Simulation summary

formula & system & theory & remark & total electron-impact ionization cross section at 70 eV [Å²] & total electron-impact ionization cross section at 100 eV [Å²] & total electron-impact ionization cross section at 200 eV [Å²] & total electron-impact ionization cross section at 500 eV [Å²] & total electron-impact ionization cross section at 1000 eV [Å²] \\
\hline
gaseous GeBrI2 & name: bromodiiodogermyl radical & binary-encounter-Bethe (BEB) theory on G0W0 levels//ωB97X-D3(BJ) & not checked against measurements & 18.7 & 17.0 & 12.2 & 6.64 & 3.90 \\
gaseous ScEt2(OH) & name: diethyl(hydroxo)scandium & binary-encounter-Bethe (BEB) theory on Hartree-Fock orbitals with an ωB97M-V threshold & not checked against measurements & 16.9 & 16.5 & 13.2 & 7.76 & 4.71 \\